Calculations on the etch step (*O)3Si(OH) + H2O(g) → (*O)2Si(OH)2 + *OH (H2O breaking the Si-O back bond) on α-cristobalite SiO2(101) with 4.9 NH2 per nm² (1.63 nm² cell) with r2SCAN+rVV10 (remark: the surface is metastable, as it has a lower form) yield a highest occupied level of the slab (before the step, relative to vacuum) of -6.13 eV, a lowest unoccupied level of the slab (before the step, relative to vacuum) of -0.61 eV and a change in the cell's outward dipole (at the transition state, from the surface before the step) of 0.01 e Å.